{"compound": "second transition state in the aqueous oxidation of the Si-As bond of SiH2(OH)-AsH2 (a cluster model of arsenic-doped silicon) by H2O2 with F⁻", "system": "3 further explicit waters, etchant at 1 mol/L, its parts already together, multistep oxidation; at this point: Si-As breaks", "method": "ωB97M-V/SMD//B3LYP-D4", "Si-As Wiberg bond order (bond to the leaving group)": 0.27, "intrinsic atomic orbital charge on the central Si [e]": 1.35, "intrinsic atomic orbital charge on the leaving As [e]": -0.56}